Computed values

PBE0-D3(BJ)/SMD//B3LYP-D4 with 12 explicit outer waters predicts that the aqueous half-reaction [Au(OH)2(H2O)2]⁺ + 2 H⁺ + 2 e⁻ ⇌ [Au(H2O)2]⁺ + 2 H2O (remark: the method's mean absolute error on like measurements is 0.19 V) has a standard redox potential (vs. SHE) of 1.29 V.
ωB97M-V/SMD//B3LYP-D4 with no outer waters gives the aqueous half-reaction [MoOCl(OH)3(H2O)]⁻ + H⁺ + e⁻ ⇌ [MoCl(OH)4(H2O)]⁻ (remark: this method missed its lab check; the method's mean absolute error on like measurements is 0.49 V) a standard redox potential (vs. SHE) of -0.28 V.
ωB97M-V/SMD//B3LYP-D4 with no outer waters and a literature proton hydration energy gives the aqueous half-reaction [Mo(OH)3(H2O)3]⁺ + e⁻ ⇌ [Mo(OH)3(H2O)3] (remark: this method missed its lab check; the method's mean absolute error on like measurements is 0.49 V) a standard redox potential (vs. SHE) of -0.50 V.
r2SCAN-D4/SMD//B3LYP-D4 with no outer waters gives the aqueous half-reaction [Sn(H2PO4)(OH)3(H2O)2] + 2 H⁺ + 2 e⁻ ⇌ [Sn(HPO4)(H2O)3] + 2 H2O (ligand, in any protonation state: phosphate) (remark: the same calculation in ωB97M-V/SMD missed its lab check; the method's mean absolute error on like measurements is 0.26 V) a standard redox potential (vs. SHE) of 0.26 V.